DFT results

Within PBEsol ΔSCF on r2SCAN+rVV10 geometries, a surface Hf atom (bonded to 7 O, and to F of the adsorbate; 2.4 Å below the adsorbate-free surface's top heavy atom) beside intact adsorbed MoF6 on hydroxylated m-HfO2(-111) with 2.3 terminal OH, 2.3 bridging OH and 2.3 H2O per nm² (adsorption density 0.76 nm⁻²) (remark: its lab check passed, but had no case like this; a bond of the surface opens; less sure for a transition metal in a compound) is found to have a Hf 4f7/2 BE shift from the substrate signal of 0.47 eV.
V_O near the HfO2/GaAs(110) interface (d = 2.0 Å from interface 1 (upper GaAs(110)/a-HfO2 interface) into amorphous HfO2, coordinated by 3 Hf) was studied in HSE06 hybrid DFT (remark: one site in one model; this method missed its lab check), where its isotropic 177Hf hyperfine splitting constant of the atom bearing the most spin density, in the -1 charge state equals 0.8 MHz.